Simulation summary

At the hybrid DFT (HSE06) level, a Zr-on-Ga substitution (Zr_Ga) in ordered Ga0.25Al0.75P in P-43m (an ordered alloy) (remark: less sure for a partly filled d or f shell; this method missed its lab check) shows a (+/0) charge transition level above the VBM of 1.68 eV and a (+/0) charge transition level below the CBM of 0.62 eV.